First-principles data

When In4SbS8 (space group F-43m) is calculated with Meep, on r²SCAN+rVV10, the WGP extinction ratio at λ = 193 nm is 26.5 dB and the transmittance of the wire-grid polarizer at 193 nm is 29 %. When rhombohedral CdAl<sub>4</sub>As<sub>4</sub>S (space group R3m, #160) is calculated with Meep, on r²SCAN with the gap of HSE06, the WGP extinction ratio at λ = 193 nm is 22.9 dB and the transmittance of the wire-grid polarizer at 193 nm is 34 %. We ran Meep, on r²SCAN+rVV10 with the gap of HSE06 on monoclinic Li<sub>2</sub>B<sub>2</sub>S<sub>5</sub> (space group C2/c, #15) and found that its WGP extinction ratio at λ = 193 nm is 36.0 dB and its transmittance of the wire-grid polarizer at 193 nm is 12 %. We ran Meep, on r²SCAN on AgPb4 (space group Ccce) and found that its WGP extinction ratio at λ = 193 nm is 3.3 dB and its transmittance of the wire-grid polarizer at 193 nm is 23 %. We ran Meep, on r²SCAN with the gap of HSE06 on orthorhombic CdSnAsP (space group I2<sub>1</sub>2<sub>1</sub>2<sub>1</sub>, #24) and found that its WGP extinction ratio at λ = 193 nm is 18.8 dB and its transmittance of the wire-grid polarizer at 193 nm is 32 %. We ran Meep, on r²SCAN+U with the gap of HSE06 on CaNi3(CO3)4 (space group R32) and found that its WGP extinction ratio at λ = 193 nm is 8.5 dB and its transmittance of the wire-grid polarizer at 193 nm is 59 %.